Calculated properties

[ωB97X-D3(BJ)] gaseous GeH3(OSiMe3)⁻, doublet, anion of: (trimethylsiloxy)germane (remark: the ion is at best metastable): highest Hirshfeld spin population of any monatomic H ligand on the central Ge atom = 0.17, Hirshfeld spin population on the trimethylsiloxo ligand = 0.24
[ωB97X-D3(BJ)] gaseous Ge2H6⁻, doublet, anion of: digermane (remark: the ion is at best metastable): highest Hirshfeld spin population of any monatomic H ligand on the central Ge atom = 0.12, Hirshfeld spin population on the germyl ligand = 0.50